Simulation summary

compound & symmetry & case & functional & remark & result \\
\hline
antiperovskite Ti$_{3}$InC & Pm$\bar{3}$m & after r2SCAN structural relaxation & DFT-PBEsol & - & product of bulk resistivity and electron mean free path, ρ₀λ, for constant mean free path 16.5 ×10⁻¹⁶ Ω m² \\
gas-phase dissociation Sn(OMe)⁺ → Sn⁺ + OCH3 & - & - & ωB97M-V//ωB97X-D3(BJ) & not checked against measurements & E$_{diss}$ at 0 K 3.71 eV \\
O_i at the asymmetric 70° GB (10 $\bar{6}$ $\bar{4}$ 1)/(8 $\bar{6}$ $\bar{2}$ $\bar{9}$), hcp Ru & - & ML-potential energy ranking 71 of 137 (1 = lowest energy), solute loading 0.99 atoms per nm² & r2SCAN + Landauer transport & this method missed its lab check on pure metals' clean boundaries & ΔRA relative to the clean boundary 0.131 fΩ m²; area-normalized resistance 0.890 fΩ m²; mean electron reflection probability for incidence from the (10 $\bar{6}$ $\bar{4}$ 1) grain 55.8 %; mean electron reflection probability for incidence from the (8 $\bar{6}$ $\bar{2}$ $\bar{9}$) grain 61.1 %; Landauer conductance per unit area 0.6561 ×10¹⁵ S/m² \\
the gas-phase ion-pair formation e⁻ + RuF2Cl → RuF2⁺ + Cl⁻ + e⁻ & - & - & ωB97M-V//ωB97X-D3(BJ) & not checked against measurements & minimum energy thermochemically required for the reaction at 0 K 9.13 eV \\
the gas-phase dissociation PHCl2 → PHCl + Cl & - & - & PBE0-D3(BJ)//ωB97X-D3(BJ) & not checked against measurements & bond dissociation energy (BDE) at 0 K 3.31 eV \\
zinc-blende InP & F-43m & La on In's site, neutral, 1e20 defects/cm³ & HSE06 (partly with r2SCAN force constants) + T-matrix and Boltzmann transport & the same calculation in r2SCAN missed its lab check; from a small supercell, whose images affect the defect strongly & average defect scattering rate of 0.5 THz phonons from mass contrast alone 0.0021 ns⁻¹; average defect scattering rate of 1 THz phonons from mass contrast alone 0.051 ns⁻¹; average defect scattering rate of 1.5 THz phonons from mass contrast alone 0.66 ns⁻¹; average defect scattering rate of 2 THz phonons from mass contrast alone 4.8 ns⁻¹; average defect scattering rate of 3 THz phonons from mass contrast alone 3.4 ns⁻¹ \\
single nickel adatom on suspended monolayer ZrS$_{2}$ (1T polytype) without defects & - & at the relaxed adatom position & r2SCAN+rVV10 & this method missed its lab check & vertical distance from the sheet midplane 1.81 Å \\
otherwise H-covered Si(001)-2×1 & - & band of the symmetric C-H stretch of CH3 bonded to Ge (one mode per cell) at the reacting site after the step SiH3CH3(g) → SiH3* + CH3* (at the two atoms of one dimer (bare Ge and bare Ge)), 2.4 nm² cell & DFT-PBEsol & the product may have lower forms & average bond length for the stretching mode 1.101 Å \\